DFT results

We ran SG4 on Cd3HgSn2Si2P8 (space group C2) and found that its energy of mixing from Hg2SnSiP4 and Cd2SnSiP4 in the Ama2 structure is 0.322 meV/atom.